Computed values

r²SCAN predicts that an O atom (bonded to 3 In and 1 Zn; 3.53 Å from the defect) at an O vacancy holding two H (charge +2; as one H on metal and a hydroxyl; the missing O was bonded to 2 In and 1 Zn; nearest metals In at 2.1 Å, Zn at 2.1 Å, In at 2.2 Å, Ga at 2.9 Å and Zn at 3.4 Å) in amorphous InGaZnO4 (cooled at 3 K/ps) (remark: not checked against measurements; a learned potential made the glass; without the cell's charged background, about 0.2 eV higher per unit of positive charge; with the core hole its sign may differ) has an initial-state oxygen 1s core-electron binding energy minus its mean value in the film without defects of 0.20 eV and a ΔEB(O 1s, initial state) with respect to the same site in the defect-free cell of 0.07 eV.